cobalt at the (11-23)[1-100] symmetric tilt grain boundary in hcp ruthenium, solute coverage of one atom per 0.83 nm² by DFT-PBEsol (remark: the same calculation in r2SCAN missed its lab check) → segregation energy from a substitutional site in bulk Ru (negative if bound) (most stable site) -0.24 eV